Calculated properties

Task: estimate the r2SCAN result for Ta at the coincidence interface of Cu(111) with β-Si3N4(0001) (most stable interstitial site, one solute atom per 0.50 nm², matched at 9:1 surface cells, rotated by 0°, Si3N4 strained by -0.3% and -0.3%) (remark: not checked against measurements; an idealized interface, with no sites tried inside the Si3N4).
Answer: segregation energy from a substitutional site in bulk Cu (negative if bound) 0.42 eV

Q: What does r²SCAN-D4//ωB97M-V give for the gas-phase reaction TaEt5 → TaHEt4 + C2H4 (remark: not checked against measurements; the saddle lies below the separated products)?
A: The activation enthalpy at 298 K (one step) is 98.9 kJ/mol.

Task: estimate the PBEsol ΔSCF on r²SCAN geometries result for an O atom (bonded to 1 Hf at 2.04 Å and 3 Ti at 2.13 to 2.14 Å; 1.2 Å outside the electrode's outer plane that the polarization points towards) in a stack of o-phase Hf₀.₅Zr₀.₅O₂ MIM stack (TiN(111) electrodes, O excess of 5.6 atoms nm⁻²) (remark: atoms' shifts narrowly missed their lab check; one small model of the interface; the oxide has a head-to-head domain wall; the shift's zero is unsure by a few tenths of an eV).
Answer: core-level O 1s binding-energy shift (relative to the mean line 3 to 5.5 Å from the metal in the orthorhombic Hf0.5Zr0.5O2) -0.36 eV, initial-state part of the O 1s shift (relative to the mean line 3 to 5.5 Å from the metal in the orthorhombic Hf0.5Zr0.5O2) 0.03 eV and final-state (screening) part of the O 1s shift (relative to the mean line 3 to 5.5 Å from the metal in the orthorhombic Hf0.5Zr0.5O2) -0.39 eV

Task: estimate the HSE06-D3//r²SCAN+rVV10 result for tBuOH adsorbed on amorphous Al2O3 with 7.2 OH per nm² (0.90 intact molecules per nm²) (remark: not checked against measurements; one small patch, and a learned potential made the glass; the surface is metastable, as it has a lower form).
Answer: adsorption energy (negative if bound) -1.15 eV